Computed values

quartz (silica) in No. 154, Sn-for-Si substitution next to a C-for-O substitution (Sn_Si–C_O), charge -1, spin 1/2, about C1 symmetry, nucleus: O with 2 Si at 1.60 to 1.61 Å, 2.86 Å from the atom with the most spin by r2SCAN on HSE06 geometries (remark: in a test radical the isotropic part was over 25% off the all-electron value) → ¹⁷O isotropic hyperfine coupling constant -7.42 MHz, oxygen-17 anisotropic hyperfine constant b, defined by A∥ = a + 2b -1.92 MHz
monoclinic hafnium oxide, Mo interstitial (Moᵢ), charge -1, spin 1/2, about C1 symmetry, nucleus: O with 4 Hf at 2.16 to 2.25 Å, 3.04 Å from the atom with the most spin by DD-PBE0 on HSE06 geometries → ¹⁷O isotropic hyperfine coupling constant -30.2 MHz, oxygen-17 anisotropic hyperfine constant b, defined by A∥ = a + 2b -4.31 MHz, ¹⁷O quadrupole coupling constant -0.58 MHz, Voronoi spin population of the atom 0.044 electrons
B4 zinc oxide, Cu-for-Zn substitution (Cu_Zn), charge 0, spin 1/2, about Cs symmetry, nucleus: O with 1 Cu at 1.89 Å and 3 Zn at 1.99 Å, 1.89 Å from the atom with the most spin by DD-PBE0 on HSE06 geometries (remark: its structure isn't quite that of the measured centre) → ¹⁷O isotropic hyperfine coupling constant -42.0 MHz, oxygen-17 anisotropic hyperfine constant b, defined by A∥ = a + 2b -18.3 MHz, ¹⁷O quadrupole coupling constant -1.91 MHz, Voronoi spin population of the atom 0.104 electrons
theta-Al2O3 in C2/m, vacancy of O, charge -1, spin 1/2, on the O site with 3 Al at a mean 1.79 Å, about Cs symmetry, nucleus: O with 4 Al at 1.80 to 2.00 Å, 1.96 Å from the atom with the most spin by hybrid DFT (HSE06) → ¹⁷O isotropic hyperfine coupling constant -3.81 MHz, oxygen-17 anisotropic hyperfine constant b, defined by A∥ = a + 2b -0.32 MHz, ¹⁷O quadrupole coupling constant -1.04 MHz, asymmetry parameter of the electric-field-gradient (EFG) tensor 0.22, Voronoi spin population of the atom 0.001 electrons, integrated p spin density inside the atomic PAW sphere 0.001 electrons
quartz-type germanium dioxide, oxygen divacancy (V_O–V_O), charge +1, spin 1/2, about C1 symmetry, nucleus: O with 2 Ge at 1.73 to 1.76 Å, 3.47 Å from the atom with the most spin by r2SCAN on HSE06 geometries (remark: this charge is never the stable one; in a test radical the isotropic part was over 25% off the all-electron value) → ¹⁷O isotropic hyperfine coupling constant -29.2 MHz, oxygen-17 anisotropic hyperfine constant b, defined by A∥ = a + 2b -8.33 MHz
ordered Hf₀.₅Zr₀.₅O₂ in No. 7, Si-for-Hf substitution (Si_Hf), polar orthorhombic phase, Hf and Zr in alternate (001) planes, charge +1, spin 1/2, about C1 symmetry, nucleus: O with 1 Si at 1.62 Å, 1 Zr at 2.33 Å and 1 Hf at 2.35 Å, 2.95 Å from the atom with the most spin by PBEsol on HSE06 geometries → ¹⁷O isotropic hyperfine coupling constant -2.51 MHz, oxygen-17 anisotropic hyperfine constant b, defined by A∥ = a + 2b -3.19 MHz, ¹⁷O quadrupole coupling constant -3.74 MHz, Voronoi spin population of the atom 0.019 electrons
disilicon dinitride oxide in No. 36, Al-for-Si substitution (Al_Si), charge 0, spin 1/2, about C1 symmetry, nucleus: O with 1 Si at 1.59 Å and 1 Al at 1.69 Å, 2.88 Å from the atom with the most spin by r2SCAN on HSE06 geometries (remark: in a test radical the isotropic part was over 25% off the all-electron value) → ¹⁷O isotropic hyperfine coupling constant -1.04 MHz, oxygen-17 anisotropic hyperfine constant b, defined by A∥ = a + 2b -4.25 MHz
IGZO in No. 10, oxygen–gallium divacancy (V_O–V_Ga), Ga and Zn ordered in rows, charge 0, spin 1/2, on the O site with 2 Ga and 2 Zn at a mean 1.99 Å, about C1 symmetry, nucleus: O with 1 Ga at 1.88 Å and 1 Zn at 1.99 Å, with the most spin by PBEsol on HSE06 geometries → ¹⁷O isotropic hyperfine coupling constant -21.0 MHz, oxygen-17 anisotropic hyperfine constant b, defined by A∥ = a + 2b -77.3 MHz, ¹⁷O quadrupole coupling constant -7.11 MHz, Voronoi spin population of the atom 0.519 electrons
monoclinic zirconia, Si-for-Zr substitution (Si_Zr), charge -1, spin 1/2, about C1 symmetry, nucleus: O with 1 Si at 1.69 Å and 2 Zr at 2.15 to 2.16 Å, 1.69 Å from the atom with the most spin by PBEsol on HSE06 geometries → ¹⁷O isotropic hyperfine coupling constant -27.5 MHz, oxygen-17 anisotropic hyperfine constant b, defined by A∥ = a + 2b -7.53 MHz, ¹⁷O quadrupole coupling constant 2.11 MHz, Voronoi spin population of the atom 0.047 electrons
4H-silicon carbide, O interstitial (Oᵢ), 4H polytype, charge -1, spin 1/2, about Cs symmetry, nucleus: O with 1 C at 1.41 Å and 2 Si at 1.63 to 2.01 Å, part of the defect, 1.63 Å from the atom with the most spin by DD-PBE0 on HSE06 geometries (remark: this charge is never the stable one; probably depends on the cell's size) → ¹⁷O isotropic hyperfine coupling constant -40.8 MHz, oxygen-17 anisotropic hyperfine constant b, defined by A∥ = a + 2b -0.33 MHz, ¹⁷O quadrupole coupling constant -8.66 MHz, Voronoi spin population of the atom 0.010 electrons
beta-Si3N4 in P63/m, vacancy of Si next to interstitial O, charge +3, spin 1/2, about C1 symmetry, nucleus: O with 2 N at 1.37 to 1.41 Å, part of the defect, 1.37 Å from the atom with the most spin by DD-PBE0 on HSE06 geometries → ¹⁷O isotropic hyperfine coupling constant 0.06 MHz, oxygen-17 anisotropic hyperfine constant b, defined by A∥ = a + 2b -12.6 MHz, ¹⁷O quadrupole coupling constant 17.5 MHz, Voronoi spin population of the atom 0.053 electrons
HfSiO4 in I41/amd, B on Si's site, charge +1, spin 1, about C2v symmetry, nucleus: O with 1 Si at 1.63 Å and 2 Hf at 2.07 to 2.39 Å, 2.82 Å from the atom with the most spin, mean of 2 alike by DD-PBE0 on HSE06 geometries (remark: a lower, rearranged state exists) → ¹⁷O isotropic hyperfine coupling constant -3.88 MHz, oxygen-17 anisotropic hyperfine constant b, defined by A∥ = a + 2b -2.30 MHz, Voronoi spin population of the atom 0.035 electrons